{"compound": "α-quartz SiO2(0001) with 9.7 geminal silanols per nm² after 6.3 OH per nm² were exchanged for F", "system": "one impact of a neutral 25 eV Ar atom, normal incidence, on a line 0.42 Å from F at the top and 1.70 Å from H 0.1 Å below the top, slab at 0 K, depth measured down from the highest host atom, negative above it", "method": "r²SCAN molecular dynamics", "remark": "the total energy wasn't well conserved; one trajectory, not a mean", "change in potential energy ΔU at t = 71.2 fs [eV]": 16.54, "change in potential energy ΔU at t = 111.7 fs [eV]": 14.64, "change in potential energy ΔU at t = 152.2 fs [eV]": 13.47, "change in potential energy ΔU at t = 233.2 fs [eV]": 11.47, "change in potential energy ΔU at t = 273.7 fs [eV]": 10.47, "change in potential energy ΔU at t = 314.2 fs [eV]": 9.44}
{"compound": "gallium arsenide (GaAs)", "system": "complex formed by the arsenic vacancy and antisite gallium on the arsenic sublattice, minimum-energy configuration at every charge state", "method": "DFT-HSE06", "defect relaxation volume in charge state +1 at EF = E_VBM [Å^3]": 24.2, "trace of the relaxation volume tensor for q = +1, EF at the CBM [Å^3]": 43.0, "lowest (most negative or least positive) strain derivative of the formation energy among defect orientations, (001) biaxial tension, charge state +1, Fermi level at the valence band maximum [meV/%]": -145, "largest (most positive) strain derivative of the formation energy among defect orientations, (001) biaxial tension, charge state +1, Fermi level at the valence band maximum [meV/%]": -85, "dE_f/dε for uniaxial stress ∥ [110] (ε > 0 in tension, q = +1, EF = E_VBM, min. over orientations) [meV/%]": -75, "maximum strain derivative of the defect formation energy over orientations, uniaxial tension along [110], charge state +1, Fermi level at the VBM [meV/%]": -16}
{"compound": "Cu (fcc) sigma-3 (111)[1-10] symmetric tilt grain boundary containing Ca", "system": "1 solute atom per 0.66 nm²", "method": "DFT-PBEsol", "remark": "only its sign in r2SCAN was checked against measurements", "Rice-Wang ΔW_sep per solute, most favorable free-surface site on either side of the fracture (< 0 embrittling) [eV]": -2.43}
{"compound": "MFM capacitor of tetragonal (P4mm) BaTiO3 (001) with its VN(001) top and bottom electrodes shorted", "system": "16 cation planes thick, ending in TiO2 below and BaO above, rock-salt VN strained to fit the film, abrupt single-domain model, at the bottom electrode", "method": "LDA on r²SCAN+rVV10 geometries", "remark": "the same calculation in r2SCAN+rVV10 missed its lab check; carriers spilled into the film in r2SCAN+rVV10, so barriers and fields reflect a pinned band edge, not the interface; includes any change in the interface's bonding", "n-type SBH difference between polarization states (away from minus toward the electrode) [eV]": -0.07}
{"compound": "amorphous In-Ga-O with In:Ga = 1:2", "system": "metal with a share of the trapped electrons at an O vacancy (charge 0)", "method": "HSE06 ΔSCF on r²SCAN geometries", "remark": "not checked against measurements; a learned potential made the glass; some sites may ionize in a larger cell; some sites include a lasting rearrangement of the glass", "In 3d BE shift vs. the defect-free film's In mean (average of the 5 sites with 5 O as bonded neighbors) [eV]": -0.38}
{"compound": "silicon (Si)", "system": "complex formed by interstitial fluorine and a substitutional zinc atom, μ_tot(q = +1) = 2 μB, μ_tot(q = 0) = 1 μB", "method": "DFT-r2SCAN", "remark": "the spin is unsure; one charge would lose its carrier to a band; a real capture probably passes through an excited state; such barriers missed their lab check, and real ones can be far lower", "classical barrier for hole capture at charge state 0 (configuration-coordinate diagram) [eV]": 0.11}
{"compound": "4H-silicon carbide", "system": "complex formed by the carbon vacancy and antisite silicon on the carbon sublattice, C_k–C_k site pair, M(q = +2) = 0 μ_B, M(q = +1) = 1 μ_B", "method": "HISS", "remark": "such values missed their lab check", "emission bandwidth at 0 K for electron capture by a center of charge +2 [eV]": 0.36, "emission bandwidth at 0 K for hole capture by a center of charge +1 [eV]": 0.41}
{"compound": "amorphous Ga-Zn-O with Ga:Zn = 2:1", "system": "O atom (of a hydroxyl; neighbours Ga at 1.90 Å (which has 4 O), Ga at 1.93 Å (4 O); H at 1.000 Å; 1.0 Å from the defect) at interstitial H (charge +1; as a hydroxyl; nearest metals Ga at 2.4 Å, Zn at 2.5 Å, Ga at 2.5 Å, Ga at 2.6 Å and Zn at 3.3 Å), smeared by 1 eV, energy axis anchored to the peak position measured for ZnO", "method": "LAK with a full core hole on r²SCAN geometries", "remark": "such values missed their lab check; a learned potential made the glass", "rising-edge energy at 0.25 Mb in the O K-edge absorption spectrum [eV]": 534.24, "O K-edge XAS centroid (528–548 eV) [eV]": 539.78, "photon energy of the 1st of 2 absorption maxima at the oxygen K edge [eV]": 535.9, "O K-edge absorption peak energy (2nd of 2 peaks) [eV]": 539.0}
{"compound": "amorphous In-Ga-O with In:Ga = 2:1", "system": "In atom (bonded to 5 O; 3.38 Å from the defect) at interstitial H (charge +1; as a hydroxyl; nearest metals Ga at 2.5 Å, In at 2.7 Å, In at 2.8 Å, Ga at 3.1 Å and In at 3.1 Å)", "method": "DFT-r2SCAN", "remark": "not checked against measurements; a learned potential made the glass; includes a lasting rearrangement of the glass; without the cell's charged background, about 0.2 eV higher per unit of positive charge; with the core hole its sign may differ", "initial-state In 1s binding energy relative to the average for indium in the defect-free film [eV]": -0.01, "initial-state In 1s core-level binding energy shift relative to the same atom in the defect-free structure [eV]": 0.05}
{"compound": "cubic rhodium aluminide (RhAl)", "space_group": "Pm-3m", "system": "phosphorus hopping between interstitial positions, highest saddle point for 3D diffusion, P coordinated by 3 Al and 2 Rh, host Al displaced from lattice sites", "method": "DFT-r2SCAN", "P Bader charge [e]": -1.17, "V_Bader(P) [Å^3]": 15.6}
{"compound": "a Ga vacancy with added 3 H near the interface of Si3N4 on the polar faces of Al0.25Ga0.75N", "system": "3.2 Å into the Al0.25Ga0.75N from interface 1, the metal face, (0001), of Al0.25Ga0.75N against Si3N4", "method": "DFT-HSE06", "remark": "one site in one model; the defect moves or rebonds away from this site; not checked against measurements", "binding energy (positive if bound) relative to 3 separate atoms of interstitial H 5.8 Å into the Al0.25Ga0.75N (Fermi level at the VBM of Al0.25Ga0.75N) [eV]": -0.47}
{"compound": "one Sc atom on free-standing monolayer InSe with one Se vacancy in the upper face", "method": "r²SCAN+rVV10", "remark": "not checked against measurements", "penetration barrier from above, relative to the landing site [eV]": 0.82, "penetration barrier from below, relative to the landing site [eV]": 0.64}
{"compound": "aqueous-phase scission of the hafnium–oxygen bond in Hf(OH)3-OHf(OH)3 (a molecular model for HfO2) by the HF2⁻ ion", "system": "6 additional explicit water molecules, 1 M etchant, pathway in which the metal first binds the incoming group", "method": "ωB97M-V/SMD//B3LYP-D4", "remark": "this method missed its lab check; includes the metal's uptake of water; the metal may hold too few waters; forms with a further bridge, which can be much lower, were left out", "product-complex free energy at 25 °C, referenced to the free reactants [kJ/mol]": -178.4}
{"compound": "gallium phosphide (GaP)", "system": "gallium-site arsenic, charge -1, spin 1/2, about C3v symmetry, nucleus: P with 3 Ga at 2.32 Å, 3.17 Å from the atom with the most spin", "method": "PBEsol on HSE06 geometries", "remark": "a mean over unlike nuclei or directions; the isotropic part lacks core polarization; in a test radical the isotropic part was over 25% off the all-electron value", "isotropic component of the phosphorus-31 hyperfine tensor [MHz]": 93.9, "³¹P anisotropic hyperfine coupling constant b (A∥ = a + 2b) [MHz]": 6.56}
{"compound": "amorphous In-Ga-O with In:Ga = 1:5", "system": "H on metal at an O vacancy holding one H (charge +1)", "method": "HSE06 on r²SCAN geometries", "remark": "such values missed their lab check, which had only other elements; a learned potential made the glass; some sites aren't minima in HSE06; some sites include a lasting rearrangement of the glass", "site-averaged ²H quadrupolar coupling magnitude abs(C_Q) over 6 sites bonded to 1 In and 1 Ga [MHz]": 0.073}
{"compound": "reaction Hf(N(CH3)2)Cp(NH)* → HfCp(NH)* + N(CH3)2* on Hf/N-terminated HfN(100)", "method": "harmonic transition-state theory on r²SCAN+rVV10//rev-vdW-DF2", "remark": "the same calculation in rev-vdW-DF2 missed its lab check on barriers", "log10 of the forward rate constant in s⁻¹ at 200 °C": -0.5, "log10 of the forward rate constant in s⁻¹ at 300 °C": 1.9, "log10 of the forward rate constant in s⁻¹ at 400 °C": 3.6, "common logarithm of the rate constant of the back reaction in s⁻¹ per site, at 300 °C and unit coverages": 5.6}
{"compound": "anatase (titanium dioxide)", "system": "titanium-site copper, μ_tot(q = +2) = 5 μB, μ_tot(q = +1) = 4 μB", "method": "DFT-r2SCAN", "remark": "the same atoms are lower as another defect; the host itself traps this carrier about as well; this method missed its lab check", "(+/2+) thermodynamic transition level above the valence band edge [eV]": 0.06, "(+/2+) thermodynamic transition level below the conduction band edge [eV]": 2.46}
{"compound": "decomposition of surface-bound CH3C(CH3)OH to surface-bound CH3C(CH2)OH and hydrogen adatom on Pt(111)", "method": "optB88-vdW//rev-vdW-DF2", "remark": "the same calculation in rev-vdW-DF2 missed its lab check", "activation energy from the adsorbed reactant [eV]": 0.84}
{"compound": "gaseous Rh(CH3)2Cl", "method": "ωB97X-D3(BJ)", "net dipole moment [D]": 3.71}
{"compound": "hexagonal lanthanum oxide", "system": "complex formed by lanthanum-site strontium and oxygen-site nitrogen, charge +3, spin 1/2, on the O site with 4 La at a mean 2.39 Å, about C1 symmetry, nucleus: O with 6 La at 2.60 to 2.80 Å, 3.23 Å from the atom with the most spin", "method": "DFT-HSE06", "¹⁷O principal hyperfine coupling constant (smallest in magnitude) [MHz]": -0.02, "oxygen-17 hyperfine interaction tensor eigenvalue with the middle absolute value [MHz]": -0.07, "largest-magnitude principal value of the ¹⁷O hyperfine tensor [MHz]": -4.72, "core-polarization contribution to the ¹⁷O isotropic hyperfine coupling constant [MHz]": 1.18}
{"compound": "a-HfO2 with F coverage of 6.7 nm⁻²", "system": "C atom (bonded to O and 2 C; one of 2 alike) of intact adsorbed acetylacetone (enol), 0.84 nm⁻² coverage", "method": "r²SCAN on r²SCAN+rVV10 geometries", "remark": "one small patch, and a learned potential made the glass; the surface is metastable, as it has a lower form; less sure, as electrons probably drifted into a level that the hole pulls down", "Bader charge on C in the core-hole state, including the charge of the hole [e]": -0.47, "change in adsorbate Bader electron population from the ground state to the core-hole state (overestimates electron transfer)": 0.20}
{"compound": "reaction of Al(CH3)2F with HF to form Al(CH3)F2 and CH4 in the gas phase", "method": "r²SCAN-D4//ωB97X-D3(BJ)", "ΔH_rxn at 298 K [kJ/mol]": -190.5}
{"compound": "Sn(NMe2)4 adsorbed on bare Cu2O(111)", "system": "adsorbed as the whole molecule, 0.81 per square nanometre", "method": "r²SCAN+rVV10", "net Bader charge of the adsorbate [e]": 0.15, "ΔE_vac on adsorption [eV]": -0.85}
{"compound": "Co(0001) (clean surface)", "system": "surface Co atom (bonded to 9 Co, and to Co of the adsorbate; 0.1 Å below the adsorbate-free surface's top heavy atom; one of 2 alike) beside intact adsorbed CoCp2, 1.19 nm⁻² coverage", "method": "r²SCAN ΔSCF on r²SCAN+rVV10 geometries", "remark": "its lab check passed, but had no case like this; partly dissociated, with a bond stretched by over 18%; its calibration, in a metal, may not carry over; at best metastable, as a reacted form is lower; about the mean of a spin-split line", "BE(Co 2p3/2) relative to the Fermi edge with single-line experimental calibration [eV]": 778.51}